{"formula": "orthorhombic Li3AlSiO5", "sg": "Pna21", "xc": "r2SCAN", "static relative permittivity": 5.9}
{"formula": "tetragonal CdIn4I6", "sg": "P4/mnc", "xc": "r2SCAN and r2SCAN+rVV10", "static relative permittivity": 46.2}
{"formula": "tetragonal CaCuSeF", "sg": "P4/nmm", "xc": "r2SCAN", "static relative permittivity": 13.8}
{"formula": "orthorhombic Y3AsS6", "sg": "Cmc21", "xc": "r2SCAN", "remark": "has imaginary modes", "static relative permittivity": 14.4}